Simulation summary

theta-aluminum(III) oxide, substitutional Hf on the Al site complexed with substitutional N on the O site, ground-state structure at each charge state q by r2SCAN meta-GGA (remark: the supercell may bias an open shell's anisotropy; not checked against measurements) -> slope of the formation energy with tensile biaxial strain in the (001) plane (charge -1, Fermi level at the valence band top) -338 meV/%, slope of the formation energy with tensile strain under uniaxial stress along [100] (charge -1, Fermi level at the valence band top) -105 meV/%